Sr2Zn2O2SeS (P3m1) by DFT-r2SCAN → mean Sr Bader volume 18.1 Å³, mean Zn Bader volume 13.4 Å³, mean O Bader volume 17.7 Å³, mean Se Bader volume 31.9 Å³, mean S Bader volume 28.9 Å³
Ca1 Ge4 Ni2 Y1 (Amm2, #38) by DFT-r2SCAN → 4p orbital population per Ge atom (occupied states) 3.1, occupied Ge 4p band center relative to the Fermi level -3.43 eV
pyrite-type rhodium diselenide (Pa-3, #205) by DFT-r2SCAN → interband ε2 at 3 eV 17, interband ε2 at 5 eV 7.5
Au1 C1 Ir1 Sc2 (P4/mmm, #123) by DFT-r2SCAN → EFG Vzz (Sc) -6.56 ×10²¹ V/m², EFG asymmetry (Sc) 0.41, absolute value of the nuclear quadrupole coupling constant of scandium 34.9 MHz, Sc NQR frequency ν_NQR (highest line) 7.34 MHz, EFG Vzz (C) -2.76 ×10²¹ V/m², EFG asymmetry (C) 0.00